First-principles data

(331)-oriented Nd2Mn2O7 surface (space group Fd-3m) | r²SCAN (remark: may be polar) | surface formation energy 1.17 J/m^2